Simulation summary

Task: estimate the DFT (r2SCAN) result for Sc6As5S (C2/m).
Answer: r2SCAN product λ⟨ω²⟩ of EPC constant and mean square phonon frequency 105 meV² and logarithmic moment ω_log of the Eliashberg spectral function at the r2SCAN level 25.4 meV

Task: estimate the DFT (r2SCAN) result for La4P3Br (Cmmm).
Answer: r2SCAN product λ⟨ω²⟩ of EPC constant and mean square phonon frequency 96 meV² and logarithmic moment ω_log of the Eliashberg spectral function at the r2SCAN level 16.1 meV